Calculated properties

compound	system	method	remark	result
the reaction CHCCHO* → HCO* + CHC* on Co(0001)	-	harmonic transition-state theory on r2SCAN+rVV10//rev-vdW-DF2	the same calculation in rev-vdW-DF2 missed its lab check on barriers	log10 k_fwd (s⁻¹) at 200 °C 2.1; log10 k_fwd (s⁻¹) at 300 °C 4.0; log10 k_fwd (s⁻¹) at 400 °C 5.4; lg(k_rev/s⁻¹) at 300 °C, site-normalised, unit coverages 8.2; log10 of the reactive sticking coefficient at 300 °C 0.0
the reaction SiCl3OCH(CH2N(CH3)2)(CH3)* → dmap* + SiCl3* on Ni/Si-terminated NiSi(111)	dmap: 1-dimethylamino-2-propoxide	harmonic transition-state theory on RPBE//rev-vdW-DF2	it probably has a faster way to split; only an estimate, as no saddle converged; the reactant is unbound in this method, so this means little	log10 k_fwd (s⁻¹) at 200 °C -6.3; log10 k_fwd (s⁻¹) at 300 °C -3.1; log10 k_fwd (s⁻¹) at 400 °C -0.9
the reaction NH* → H* + N* on Si-terminated C54-TiSi2(111)	-	harmonic transition-state theory on r2SCAN+rVV10//rev-vdW-DF2	the same calculation in rev-vdW-DF2 missed its lab check on barriers	log10 k_fwd (s⁻¹) at 200 °C 1.0; log10 k_fwd (s⁻¹) at 300 °C 3.2; log10 k_fwd (s⁻¹) at 400 °C 4.7; lg(k_rev/s⁻¹) at 300 °C, site-normalised, unit coverages 0.9
CH3C(CH2)N* dissociation to CH3C(CH)N* + H* at the (321) surface of molybdenum	-	harmonic transition-state theory on rev-vdW-DF2	this method missed its lab check on barriers	log10 k_fwd (s⁻¹) at 200 °C 9.5; log10 k_fwd (s⁻¹) at 300 °C 10.2; log10 k_fwd (s⁻¹) at 400 °C 10.8; lg(k_rev/s⁻¹) at 300 °C, site-normalised, unit coverages 4.1
the reaction CoCp(CO)2* → Co(cyclo[CCHCHCHCH])(CO)2* + H* on Si-terminated CoSi2(111) precovered with 16.1 Si per nm²	1.49 nm² cell	harmonic transition-state theory on rev-vdW-DF2	this method missed its lab check on clean surfaces' barriers; the barrier may be too high, as the path starts above the reactants' lowest state; the barrier may be too low, as DFT didn't follow the whole path; may be too fast, as any rise to the separated fragments isn't counted	log10 k_fwd (s⁻¹) at 200 °C 5.5; log10 k_fwd (s⁻¹) at 300 °C 6.9; log10 k_fwd (s⁻¹) at 400 °C 7.9; log10 of the reactive sticking coefficient at 300 °C -4.0
elementary step NH(ads) + O(ads) → OH(ads) + N(ads) on Rh(211)	-	harmonic transition-state theory on r2SCAN+rVV10//rev-vdW-DF2	the same calculation in rev-vdW-DF2 missed its lab check on barriers; the slab's lower magnetic state isn't used	log10 k_fwd (s⁻¹ per site, unit coverages) at 200 °C 8.9; log10 k_fwd (s⁻¹ per site, unit coverages) at 300 °C 9.6; log10 k_fwd (s⁻¹ per site, unit coverages) at 400 °C 10.0; lg(k_rev/s⁻¹) at 300 °C, site-normalised, unit coverages 6.2
reaction Si(CH3)(N(C(CH3)(NCH3))(CH3))* → SiN(C(CH3)(NCH3))(CH3)* + CH3* on Cu(111)	-	harmonic transition-state theory on rev-vdW-DF2	this method missed its lab check on barriers	log10 k_fwd (s⁻¹) at 200 °C -2.3; log10 k_fwd (s⁻¹) at 300 °C 0.3; log10 k_fwd (s⁻¹) at 400 °C 2.1; lg(k_rev/s⁻¹) at 300 °C, site-normalised, unit coverages 7.9
CCHCHCO* dissociation to CCHCHC* + O* at the (111) surface of nickel	-	harmonic transition-state theory on optB88-vdW//rev-vdW-DF2	the same calculation in rev-vdW-DF2 missed its lab check on barriers	log10 k_fwd (s⁻¹) at 200 °C 1.0; log10 k_fwd (s⁻¹) at 300 °C 3.1; log10 k_fwd (s⁻¹) at 400 °C 4.5; lg(k_rev/s⁻¹) at 300 °C, site-normalised, unit coverages 2.2
conversion of surface-bound O2 to 2 O adatoms on the Ru(0001) facet with an EtCp surface density of 1.9 per nm²	periodic surface cell of 1.59 square nanometres	harmonic transition-state theory on rev-vdW-DF2	this method missed its lab check on clean surfaces' barriers; an adsorbed state may be short-lived; no saddle, as the path falls straight to the products	log10 k_fwd (s⁻¹) at 200 °C 13.0; log10 k_fwd (s⁻¹) at 300 °C 13.1; log10 k_fwd (s⁻¹) at 400 °C 13.1
the reaction Mo((CH3)3CN)2(N(CH3)2)2(NH)* → Mo((CH3)3CN)2(N(CH3)2)(NH)* + N(CH3)2* on Mo/N-terminated β-Mo2N(001)	-	harmonic transition-state theory on RPBE//rev-vdW-DF2	-	log10 k_fwd (s⁻¹) at 200 °C 4.9; log10 k_fwd (s⁻¹) at 300 °C 6.2; log10 k_fwd (s⁻¹) at 400 °C 7.1
Mo(PF3)2* → Mo(PF3)* + PF3* on Si-terminated tetragonal MoSi2(112)	-	harmonic transition-state theory on RPBE//rev-vdW-DF2	-	log10 k_fwd (s⁻¹) at 200 °C -0.9; log10 k_fwd (s⁻¹) at 300 °C 1.6; log10 k_fwd (s⁻¹) at 400 °C 3.4; lg(k_rev/s⁻¹) at 300 °C, site-normalised, unit coverages 13.1
loss of one Br atom from adsorbed CH3Br to the N/Ti-terminated TiN(100) surface, leaving CH3* and Br*	-	harmonic transition-state theory on rev-vdW-DF2	this method missed its lab check on barriers	log10 k_fwd (s⁻¹) at 200 °C 10.3; log10 k_fwd (s⁻¹) at 300 °C 10.9; log10 k_fwd (s⁻¹) at 400 °C 11.3; lg(k_rev/s⁻¹) at 300 °C, site-normalised, unit coverages -2.5; log10 of the reactive sticking coefficient at 300 °C -0.4
dissociation step *RhH(PF3)2 → *RhH(PF3) + *PF3 on the (110) facet of RhAl terminated by both Al and Rh	-	harmonic transition-state theory on rev-vdW-DF2	this method missed its lab check on barriers; no saddle, as the path falls straight to the products	log10 k_fwd (s⁻¹) at 200 °C 6.6; log10 k_fwd (s⁻¹) at 300 °C 7.8; log10 k_fwd (s⁻¹) at 400 °C 8.6; lg(k_rev/s⁻¹) at 300 °C, site-normalised, unit coverages 3.9
loss of one H atom from adsorbed CHNH to the Hf/N-terminated HfN(100) surface, leaving HCN* and H*	-	harmonic transition-state theory on r2SCAN+rVV10//rev-vdW-DF2	the same calculation in rev-vdW-DF2 missed its lab check on barriers; the program warned about an electronic state	log10 k_fwd (s⁻¹) at 200 °C 0.8; log10 k_fwd (s⁻¹) at 300 °C 3.0; log10 k_fwd (s⁻¹) at 400 °C 4.5; lg(k_rev/s⁻¹) at 300 °C, site-normalised, unit coverages -0.1
the reaction H2O* + O* → 2 OH* on Al/Ni-terminated NiAl(110)	-	harmonic transition-state theory on r2SCAN+rVV10//rev-vdW-DF2	the same calculation in rev-vdW-DF2 missed its lab check on barriers	log10 k_fwd (s⁻¹ per site, unit coverages) at 200 °C 10.0; log10 k_fwd (s⁻¹ per site, unit coverages) at 300 °C 10.3; log10 k_fwd (s⁻¹ per site, unit coverages) at 400 °C 10.6; lg(k_rev/s⁻¹) at 300 °C, site-normalised, unit coverages 8.8
CH2CHC* dissociation to CH2CC* + H* at the (211) surface of iridium	-	harmonic transition-state theory on optB88-vdW//rev-vdW-DF2	the same calculation in rev-vdW-DF2 missed its lab check on barriers	log10 k_fwd (s⁻¹) at 200 °C 9.0; log10 k_fwd (s⁻¹) at 300 °C 9.8; log10 k_fwd (s⁻¹) at 400 °C 10.3; lg(k_rev/s⁻¹) at 300 °C, site-normalised, unit coverages 6.0
CH2CHCH(a) → CHCHCH(a) + H(a) on the Si-terminated (10-12) face of TaSi2	-	harmonic transition-state theory on optB88-vdW//rev-vdW-DF2	the same calculation in rev-vdW-DF2 missed its lab check on barriers	log10 k_fwd (s⁻¹) at 200 °C 6.7; log10 k_fwd (s⁻¹) at 300 °C 7.8; log10 k_fwd (s⁻¹) at 400 °C 8.5; lg(k_rev/s⁻¹) at 300 °C, site-normalised, unit coverages 3.5
the reaction CHNCH* → HCN* + CH* on Al/Ir-terminated IrAl(110)	-	harmonic transition-state theory on optB88-vdW//rev-vdW-DF2	the same calculation in rev-vdW-DF2 missed its lab check on barriers	log10 k_fwd (s⁻¹) at 200 °C -1.9; log10 k_fwd (s⁻¹) at 300 °C 0.7; log10 k_fwd (s⁻¹) at 400 °C 2.6; lg(k_rev/s⁻¹) at 300 °C, site-normalised, unit coverages 4.7
dissociation step *Al(C2H5)2 → *Al(C2H5) + *C2H5 on the (111) facet of Al3Sc terminated by both Al and Sc	-	harmonic transition-state theory on RPBE//rev-vdW-DF2	-	log10 k_fwd (s⁻¹) at 200 °C 2.4; log10 k_fwd (s⁻¹) at 300 °C 4.1; log10 k_fwd (s⁻¹) at 400 °C 5.2; lg(k_rev/s⁻¹) at 300 °C, site-normalised, unit coverages 5.1
reaction TiCpCl3* + Al(CH3)3* → Al(CH3)3Cl* + TiCpCl2* on Al-terminated Al3Ti(110)	-	harmonic transition-state theory on optB88-vdW//rev-vdW-DF2	the same calculation in rev-vdW-DF2 missed its lab check on barriers; only an estimate, as no saddle converged	log10 k_fwd (s⁻¹ per site, unit coverages) at 200 °C 5.9; log10 k_fwd (s⁻¹ per site, unit coverages) at 300 °C 7.1; log10 k_fwd (s⁻¹ per site, unit coverages) at 400 °C 7.9; lg(k_rev/s⁻¹) at 300 °C, site-normalised, unit coverages 1.8
reaction Ti(C2H5)CpCl2* → Ti(C2H4)CpCl2* + H* on Al-terminated γ-TiAl(110)	-	harmonic transition-state theory on r2SCAN+rVV10//rev-vdW-DF2	the same calculation in rev-vdW-DF2 missed its lab check on barriers; the energy of spin polarization is rev-vdW-DF2's; the barrier may be too low, as DFT didn't follow the whole path; the barrier may be far too high, as the path may not begin at the reactant's lowest pose; the slab's lower magnetic state isn't used	log10 k_fwd (s⁻¹) at 200 °C 1.8; log10 k_fwd (s⁻¹) at 300 °C 3.6; log10 k_fwd (s⁻¹) at 400 °C 4.9; lg(k_rev/s⁻¹) at 300 °C, site-normalised, unit coverages 4.4
conversion of adsorbed Al(CH3)3 and adsorbed RuCl2(CO)3 into adsorbed Al(CH3)3Cl and adsorbed RuCl(CO)3 on Al-terminated RuAl(100)	-	harmonic transition-state theory on r2SCAN+rVV10//rev-vdW-DF2	the same calculation in rev-vdW-DF2 missed its lab check on barriers; no saddle, as the path falls straight to the products	log10 k_fwd (s⁻¹ per site, unit coverages) at 200 °C 12.5; log10 k_fwd (s⁻¹ per site, unit coverages) at 300 °C 12.5; log10 k_fwd (s⁻¹ per site, unit coverages) at 400 °C 12.4